According to DFT (r2SCAN), cadmium metavanadate (Pnma, No. 62) has a volumetric mass density of 5.06 g/cm^3, an energy above the convex hull of competing phases of 49 meV/atom and a cohesive energy E_c of 5.30 eV per atom. In experiments on CdV2O6 (C2/m), the density is 4280 kg/m³.
At the r²SCAN+rVV10 level, FeSn2(CN)6 (P-3, No. 147) shows a volumetric mass density of 3.25 g/cm^3, an energy above the convex hull of competing phases of 249 meV/atom and a cohesive energy E_c of 5.58 eV per atom.